Compound  Symmetry  Functional  Density of states within about 0.4 eV of the Fermi level [states/eV per atom]
tetragonal Ti2Ge  I4/mcm  PBEsol  0.687